First-principles data

PBE predicts that Zr2NbMn8Al (space group P3m1) has a mean density of states in a window of roughly ±0.4 eV centred on EF of 1.244 states/eV per atom, a spin polarization near the Fermi level of 2.45 %, a maximum site-projected spin moment of 1.309 μ_B and a Zr3Mn8Al–Nb3Mn8Al mixing energy (P3m1 endmembers as reference) of 3.940 meV/atom. PET-OMat-S (machine-learned potential) gives CoMnP2 (space group Pmn21) an E_f of -0.64 eV per atom. In the lab, undoped AgInTe2 (chalcopyrite, I-42d) shows a band gap of 0.96 eV. PBE0 gives a neutral V(Te) center in chalcopyrite silver indium telluride (32-site supercell) a calculated maximum gap around the Fermi energy of 1.883 eV and a calculated highest occupied to lowest unoccupied eigenvalue gap of 1.883 eV. HSE06@PBE predicts that a free-standing 2D crystal of ordered In0.5Ga0.5Se (space group P63mc) (2-layer stack) has a calculated Eg^dir of 1.761 eV.